InAs (space group F-43m), Ga on In's site at the coherent twin boundary on (111), a rotation twin, charge 0 by PBEsol on r²SCAN geometries (remark: not checked against measurements) => segregation energy (on the site nearest the fault plane, negative if bound) 0.015 eV, segregation energy (on the lowest site near the fault, negative if bound) 0.001 eV
a-In-Ga-O (cation ratio In:Ga = 1:1), O atom (bonded to 1 In and 2 Ga; 2.91 Å from the defect) at an O vacancy holding one H (charge -1; as H on metal; the missing O was bonded to 2 In and 1 Ga; nearest metals In at 1.8 Å, In at 2.1 Å, Ga at 2.1 Å, In at 3.7 Å and Ga at 3.7 Å) by r2SCAN (remark: such values missed their lab check; a learned potential made the glass; metals trap two of the electrons, and in HSE06 such forms are almost never as stable as charge +1) => quadrupole coupling C_Q of ¹⁷O 4.33 MHz, field-gradient asymmetry η 0.71
gas-phase negative ion formation via e⁻ + SiCl₃ → SiCl₂ + Cl⁻ by ωB97M-V//ωB97X-D3(BJ) (remark: not checked against measurements) => thermochemical threshold energy at 0 K -0.88 eV
MoCl₅ adsorbed on Mo(110) already carrying 3.6 CH₃ adsorbates per square nanometre, simulation cell of 1.12 nm² in the surface plane by rev-vdW-DF2 (remark: this method missed its lab check on clean surfaces; a bond is so stretched that an adsorbate may be little more than its pieces; an adsorbed state may be short-lived; it may split as it lands) => adsorption energy (negative if bound) -6.24 eV, change in adsorption energy from the clean surface (positive if weaker) 0.09 eV
4H-SiC, Ta atom occupying a C lattice site (Ta_C), polytype 4H, site C(k), defect charge +1, Ta off-site after relaxation by r²SCAN + T-matrix (remark: not checked against measurements; the defect's scattering is probably a little low; a weak resonance can come from the cell's size) => resonant phonon-scattering frequency 3.5 THz
diamond cubic Si (space group Fd-3m), Sb on Si's site next to interstitial C, charge 0, Cs symmetry by PBEsol at r²SCAN's lattice => mean distance from C to 3 Si neighbours (for the defect's C, 64-site cell, one k-point) 1.783 Å
a-In-Zn-O (cation ratio In:Zn = 1:5), In atom (bonded to 5 O; 2.33 Å from the defect) at an O vacancy (charge 0; the missing O was bonded to 3 In; nearest metals In at 1.8 Å, In at 1.9 Å, In at 2.3 Å, Zn at 3.1 Å and Zn at 3.2 Å) by HSE06 on r²SCAN geometries (remark: such values missed their lab check, which had only other elements; a learned potential made the glass; the sign means little, as η is near 1) => quadrupole coupling C_Q of ¹¹⁵In -308 MHz
hydroxylated monoclinic ZrO2(-111), with 4.5 bridging OH per nm², reaction O-H* + Ru(tmm)(CO)3 → O-Ru(CO)3(tmm·H)* (Ru(tmm)(CO)3 = tricarbonyl(trimethylenemethane)ruthenium) at a full inhibitor layer of 3-hexyne (bound by hexyne + H* → C6H11*; 3.0 per nm²), less one molecule per cell,, 1.33 nm² cell, gas at 10 Pa by transition-state theory on HSE06-D3(BJ)//r²SCAN+rVV10 (remark: not checked against measurements; the product can fall back, so it assumes a further step that takes 1 s; the reference layer relaxed to a lower form; with estimated vibrations) => log10 of the net rate per site in s⁻¹, ignoring competing reactions (150 °C) -11.8, log10 of the net rate per site in s⁻¹, ignoring competing reactions (250 °C) -11.3, log10 of the net rate per site in s⁻¹, ignoring competing reactions (350 °C) -11.6
La_i in CDO (SiCOH), CH3/Si = 2/3, defect charge +1, E_F at mid-gap, mean over cells (lowest-energy site in each) by DD-PBE0 on r²SCAN geometries (remark: not checked against measurements; the glass is a bond-switching model) => solution energy (against a free La atom) -5.01 eV
bare Ru(0001) slab, (cyclopentadienyl)tris(dimethylamido)hafnium adsorbed on a full inhibitor layer of benzaldehyde (bound by benzaldehyde → C7H5O* + ½ H2; 2.5 per nm²), lateral cell area: 1.57 nm² by r²SCAN+rVV10 (remark: not checked against measurements) => molecular adsorption energy (negative if bound) -1.02 eV
amorphous SiO₂ with 4.1×10¹⁴ OH/cm², reaction O-H* + RuO4 → O-RuO3(OH)* at a full inhibitor layer of butanoic acid (bound by nPrCOOH + OH* → C4H7O2* + H2O; 3.4 per nm²), lateral cell area: 1.45 nm² by HSE06-D3(BJ)//r²SCAN+rVV10 (remark: not checked against measurements; its electronic state is in doubt; one patch of a glass that a learned potential made; the slab has a lower form) => reaction energy (from the separated reactants to the adsorbed products) 1.56 eV
aqueous-phase deprotonation [ZrF(OH)(H₂O)₆]²⁺ → [ZrF(OH)₂(H₂O)₄]⁺ + H⁺ + H₂O by LC-ωPBE-D3(BJ)/SMD//B3LYP-D4 with no outer waters and a literature proton hydration energy (remark: the same calculation in ωB97M-V/SMD missed its lab check; the method's mean absolute error on like measurements is 4.1 log units) => pKa at 25 °C -1.3
product complex (PC) for the ligand exchange TaF₅(g) + SiH₂Cl₂(g) → TaClF₄(g) + SiH₂ClF(g), 2S+1 = 1 by ωB97X-D3(BJ) => entropy at 298 K and 1 bar relative to the separated reactants -149.4 J/(mol K), total Hirshfeld charge on the first reactant's atoms -0.08 e
isolated neutral Au–Au atom pair, lowest-energy state found, classical scattering from the repulsive branch, as a function of c.m. collision energy by scalar-relativistic CCSD(T) (remark: not checked against measurements) => momentum-transfer cross section (at 100 eV) 5.98 Å², momentum-transfer cross section (at 300 eV) 3.98 Å²
gas-phase dissociation InMe(OEt) → InMe + OEt by B2GP-PLYP-D3(BJ)//ωB97X-D3(BJ) (remark: not checked against measurements; a structure keeps a stray imaginary mode) => bond dissociation energy at 0 K 1.84 eV
pair of neutral Al and Sb atoms in vacuum, state: lowest found, energy reference: free atoms by scalar-relativistic ωB97M-V (remark: not checked against measurements) => interaction energy (0.2 Å apart) 11635.4 eV, interaction energy (0.25 Å apart) 7174.9 eV, interaction energy (0.3 Å apart) 4777.4 eV, interaction energy (0.35 Å apart) 3328.2 eV, interaction energy (0.45 Å apart) 1697.0 eV, interaction energy (0.5 Å apart) 1254.8 eV